| crystal | symmetry | functional | result |
|---|---|---|---|
| Au1 Ga2 Nb3 | Cmmm, #65 | r2SCAN meta-GGA | imaginary part of the dielectric constant due to interband transitions at 0.5 eV 52; imaginary part of the dielectric constant due to interband transitions at 0.75 eV 40; imaginary part of the dielectric constant due to interband transitions at 1 eV 30; imaginary part of the dielectric constant due to interband transitions at 1.25 eV 24; imaginary part of the dielectric constant due to interband transitions at 1.5 eV 23; imaginary part of the dielectric constant due to interband transitions at 2 eV 20 |
| Cu1 In1 Pd1 Sc1 | F-43m, #216 | r2SCAN meta-GGA | imaginary part of the dielectric constant due to interband transitions at 3 eV 7.9; imaginary part of the dielectric constant due to interband transitions at 5 eV 9.2 |
| B2 Ca1 La1 Ni6 Pt2 | P6/mmm, #191 | r2SCAN meta-GGA | imaginary part of the dielectric constant due to interband transitions at 0.5 eV 79; imaginary part of the dielectric constant due to interband transitions at 0.75 eV 47; imaginary part of the dielectric constant due to interband transitions at 1 eV 36; imaginary part of the dielectric constant due to interband transitions at 1.25 eV 23; imaginary part of the dielectric constant due to interband transitions at 1.5 eV 20; imaginary part of the dielectric constant due to interband transitions at 2 eV 20 |
| Mg1 Pt2 Y1 Zn2 | P-3m1, #164 | r2SCAN meta-GGA | imaginary part of the dielectric constant due to interband transitions at 3 eV 11; imaginary part of the dielectric constant due to interband transitions at 5 eV 6.4 |
| Ca1 Co3 Ge2 | P6/mmm, #191 | r2SCAN meta-GGA | imaginary part of the dielectric constant due to interband transitions at 0.5 eV 62; imaginary part of the dielectric constant due to interband transitions at 0.75 eV 39; imaginary part of the dielectric constant due to interband transitions at 1 eV 39; imaginary part of the dielectric constant due to interband transitions at 1.25 eV 27; imaginary part of the dielectric constant due to interband transitions at 1.5 eV 18; imaginary part of the dielectric constant due to interband transitions at 2 eV 14 |
| Ca3Pt9GeB2 | P-3m1 | r2SCAN meta-GGA | imaginary part of the dielectric constant due to interband transitions at 3 eV 10; imaginary part of the dielectric constant due to interband transitions at 5 eV 5.6 |
| Mg3InSn2 | Cmmm | r2SCAN meta-GGA | imaginary part of the dielectric constant due to interband transitions at 0.5 eV 42; imaginary part of the dielectric constant due to interband transitions at 0.75 eV 55; imaginary part of the dielectric constant due to interband transitions at 1 eV 23; imaginary part of the dielectric constant due to interband transitions at 1.25 eV 10; imaginary part of the dielectric constant due to interband transitions at 1.5 eV 7.4; imaginary part of the dielectric constant due to interband transitions at 2 eV 23 |
| Al2 Sr3 | Cmmm, #65 | r2SCAN meta-GGA | imaginary part of the dielectric constant due to interband transitions at 0.5 eV 31; imaginary part of the dielectric constant due to interband transitions at 0.75 eV 32; imaginary part of the dielectric constant due to interband transitions at 1 eV 30; imaginary part of the dielectric constant due to interband transitions at 1.25 eV 20; imaginary part of the dielectric constant due to interband transitions at 1.5 eV 16; imaginary part of the dielectric constant due to interband transitions at 2 eV 9.5 |
| Nd3 Zn11 | Immm, #71 | r2SCAN meta-GGA | imaginary part of the dielectric constant due to interband transitions at 0.5 eV 78; imaginary part of the dielectric constant due to interband transitions at 0.75 eV 50; imaginary part of the dielectric constant due to interband transitions at 1 eV 42; imaginary part of the dielectric constant due to interband transitions at 1.25 eV 34; imaginary part of the dielectric constant due to interband transitions at 1.5 eV 31; imaginary part of the dielectric constant due to interband transitions at 2 eV 22 |
| Cu4 Ga2 La1 Y2 | C2/m, #12 | r2SCAN meta-GGA | imaginary part of the dielectric constant due to interband transitions at 0.5 eV 69; imaginary part of the dielectric constant due to interband transitions at 0.75 eV 60; imaginary part of the dielectric constant due to interband transitions at 1 eV 41; imaginary part of the dielectric constant due to interband transitions at 1.25 eV 31; imaginary part of the dielectric constant due to interband transitions at 1.5 eV 26; imaginary part of the dielectric constant due to interband transitions at 2 eV 13 |
| SrNiZnGe2 | I-4m2 | r2SCAN meta-GGA | imaginary part of the dielectric constant due to interband transitions at 3 eV 11; imaginary part of the dielectric constant due to interband transitions at 5 eV 8.7 |
| As3 Ge3 Sc10 | P-62m, #189 | r2SCAN meta-GGA | imaginary part of the dielectric constant due to interband transitions at 0.5 eV 41; imaginary part of the dielectric constant due to interband transitions at 0.75 eV 28; imaginary part of the dielectric constant due to interband transitions at 1 eV 19; imaginary part of the dielectric constant due to interband transitions at 1.25 eV 12; imaginary part of the dielectric constant due to interband transitions at 1.5 eV 18; imaginary part of the dielectric constant due to interband transitions at 2 eV 15 |
| Ir1 Ni1 Sn2 | Pmma, #51 | r2SCAN meta-GGA | imaginary part of the dielectric constant due to interband transitions at 0.5 eV 48; imaginary part of the dielectric constant due to interband transitions at 0.75 eV 42; imaginary part of the dielectric constant due to interband transitions at 1 eV 31; imaginary part of the dielectric constant due to interband transitions at 1.25 eV 23; imaginary part of the dielectric constant due to interband transitions at 1.5 eV 21; imaginary part of the dielectric constant due to interband transitions at 2 eV 14 |
| Ni1 Pt2 Zn1 | Cmmm, #65 | r2SCAN meta-GGA | imaginary part of the dielectric constant due to interband transitions at 3 eV 13; imaginary part of the dielectric constant due to interband transitions at 5 eV 5.7 |
| Y2In3Ga2 | Cmmm | r2SCAN meta-GGA | imaginary part of the dielectric constant due to interband transitions at 3 eV 13; imaginary part of the dielectric constant due to interband transitions at 5 eV 6.5 |
| Au7 Ge1 Sr2 | P-4m2, #115 | r2SCAN meta-GGA | imaginary part of the dielectric constant due to interband transitions at 0.5 eV 96; imaginary part of the dielectric constant due to interband transitions at 0.75 eV 56; imaginary part of the dielectric constant due to interband transitions at 1 eV 29; imaginary part of the dielectric constant due to interband transitions at 1.25 eV 25; imaginary part of the dielectric constant due to interband transitions at 1.5 eV 18; imaginary part of the dielectric constant due to interband transitions at 2 eV 12 |
| ScAuAl2 | Cmcm | r2SCAN meta-GGA | imaginary part of the dielectric constant due to interband transitions at 3 eV 13; imaginary part of the dielectric constant due to interband transitions at 5 eV 8.5 |
| Ge2 Ni1 Y1 | Cmcm, #63 | r2SCAN meta-GGA | imaginary part of the dielectric constant due to interband transitions at 0.5 eV 50; imaginary part of the dielectric constant due to interband transitions at 0.75 eV 33; imaginary part of the dielectric constant due to interband transitions at 1 eV 22; imaginary part of the dielectric constant due to interband transitions at 1.25 eV 21; imaginary part of the dielectric constant due to interband transitions at 1.5 eV 17; imaginary part of the dielectric constant due to interband transitions at 2 eV 16 |
| Ca5 In3 | P-62m, #189 | r2SCAN meta-GGA | imaginary part of the dielectric constant due to interband transitions at 0.5 eV 45; imaginary part of the dielectric constant due to interband transitions at 0.75 eV 53; imaginary part of the dielectric constant due to interband transitions at 1 eV 38; imaginary part of the dielectric constant due to interband transitions at 1.25 eV 22; imaginary part of the dielectric constant due to interband transitions at 1.5 eV 19; imaginary part of the dielectric constant due to interband transitions at 2 eV 9.3 |
| Ga1 Li2 | Cmcm, #63 | r2SCAN meta-GGA | imaginary part of the dielectric constant due to interband transitions at 0.5 eV 13; imaginary part of the dielectric constant due to interband transitions at 0.75 eV 10; imaginary part of the dielectric constant due to interband transitions at 1 eV 8.9; imaginary part of the dielectric constant due to interband transitions at 1.25 eV 8.0; imaginary part of the dielectric constant due to interband transitions at 1.5 eV 8.5; imaginary part of the dielectric constant due to interband transitions at 2 eV 13 |
| Fe4 Rh1 Zr1 | F-43m, #216 | r2SCAN meta-GGA | imaginary part of the dielectric constant due to interband transitions at 0.5 eV 46; imaginary part of the dielectric constant due to interband transitions at 0.75 eV 42; imaginary part of the dielectric constant due to interband transitions at 1 eV 66; imaginary part of the dielectric constant due to interband transitions at 1.25 eV 43; imaginary part of the dielectric constant due to interband transitions at 1.5 eV 41; imaginary part of the dielectric constant due to interband transitions at 2 eV 28 |
| Ga1 Sc2 Zn5 | Cmcm, #63 | r2SCAN meta-GGA | imaginary part of the dielectric constant due to interband transitions at 0.5 eV 97; imaginary part of the dielectric constant due to interband transitions at 0.75 eV 55; imaginary part of the dielectric constant due to interband transitions at 1 eV 36; imaginary part of the dielectric constant due to interband transitions at 1.25 eV 35; imaginary part of the dielectric constant due to interband transitions at 1.5 eV 26; imaginary part of the dielectric constant due to interband transitions at 2 eV 14 |
| La5 Ni6 | Cmmm, #65 | r2SCAN meta-GGA | imaginary part of the dielectric constant due to interband transitions at 3 eV 14; imaginary part of the dielectric constant due to interband transitions at 5 eV 5.6 |
| Ir5 Rh1 | Cmmm, #65 | r2SCAN meta-GGA | imaginary part of the dielectric constant due to interband transitions at 0.5 eV 119; imaginary part of the dielectric constant due to interband transitions at 0.75 eV 68; imaginary part of the dielectric constant due to interband transitions at 1 eV 50; imaginary part of the dielectric constant due to interband transitions at 1.25 eV 39; imaginary part of the dielectric constant due to interband transitions at 1.5 eV 38; imaginary part of the dielectric constant due to interband transitions at 2 eV 37 |
| Ba1 Ni1 Sn1 | Pnma, #62 | r2SCAN meta-GGA | imaginary part of the dielectric constant due to interband transitions at 3 eV 7.8; imaginary part of the dielectric constant due to interband transitions at 5 eV 6.3 |
| Co1 Ti1 V1 | Cmcm, #63 | r2SCAN meta-GGA | imaginary part of the dielectric constant due to interband transitions at 3 eV 25; imaginary part of the dielectric constant due to interband transitions at 5 eV 9.4 |
| Nb1 O2 | C2, #5 | r2SCAN meta-GGA | imaginary part of the dielectric constant due to interband transitions at 0.5 eV 5.4; imaginary part of the dielectric constant due to interband transitions at 0.75 eV 5.1; imaginary part of the dielectric constant due to interband transitions at 1 eV 9.8; imaginary part of the dielectric constant due to interband transitions at 1.25 eV 6.1; imaginary part of the dielectric constant due to interband transitions at 1.5 eV 3.9; imaginary part of the dielectric constant due to interband transitions at 2 eV 3.9 |
| Ru1 Sc3 Si3 | Pnma, #62 | r2SCAN meta-GGA | imaginary part of the dielectric constant due to interband transitions at 0.5 eV 54; imaginary part of the dielectric constant due to interband transitions at 0.75 eV 41; imaginary part of the dielectric constant due to interband transitions at 1 eV 28; imaginary part of the dielectric constant due to interband transitions at 1.25 eV 25; imaginary part of the dielectric constant due to interband transitions at 1.5 eV 19; imaginary part of the dielectric constant due to interband transitions at 2 eV 18 |
| Ca4ScTe5 | I4/mmm | r2SCAN+rVV10 | imaginary part of the dielectric constant due to interband transitions at 3 eV 4.3; imaginary part of the dielectric constant due to interband transitions at 5 eV 7.6 |
| Er2 In1 Pd2 | P4/mbm, #127 | r2SCAN meta-GGA | imaginary part of the dielectric constant due to interband transitions at 3 eV 10; imaginary part of the dielectric constant due to interband transitions at 5 eV 6.2 |
| Hf2 N6 Sc1 Zr3 | C2/m, #12 | r2SCAN meta-GGA | imaginary part of the dielectric constant due to interband transitions at 0.5 eV 52; imaginary part of the dielectric constant due to interband transitions at 0.75 eV 67; imaginary part of the dielectric constant due to interband transitions at 1 eV 17; imaginary part of the dielectric constant due to interband transitions at 1.25 eV 7.1; imaginary part of the dielectric constant due to interband transitions at 1.5 eV 3.8; imaginary part of the dielectric constant due to interband transitions at 2 eV 1.4 |
| Al1 Ca4 Sn3 | Pmm2, #25 | r2SCAN meta-GGA | imaginary part of the dielectric constant due to interband transitions at 0.5 eV 5.9; imaginary part of the dielectric constant due to interband transitions at 0.75 eV 6.1; imaginary part of the dielectric constant due to interband transitions at 1 eV 6.8; imaginary part of the dielectric constant due to interband transitions at 1.25 eV 12; imaginary part of the dielectric constant due to interband transitions at 1.5 eV 15; imaginary part of the dielectric constant due to interband transitions at 2 eV 13 |